DFT-r2SCAN gives Ba₂La₂MgTi₃O₁₂ (P1) a lattice thermal conductivity along a at 300 K by the Boltzmann equation in r2SCAN of 1.56 W/(m K), a lattice thermal conductivity along b at 300 K by the Boltzmann equation in r2SCAN of 1.51 W/(m K), a lattice thermal conductivity along c at 300 K by the Boltzmann equation in r2SCAN of 1.86 W/(m K), a free path beyond which half of the heat is carried at 300 K by the Boltzmann equation in r2SCAN of 5.9 nm, a mean lattice thermal conductivity with one isotope of each element at 300 K by the Boltzmann equation in r2SCAN of 1.65 W/(m K) and a share of the heat-carrying phonons' scattering that is by four-phonon collisions at 300 K by the Boltzmann equation in r2SCAN of 17.9 %.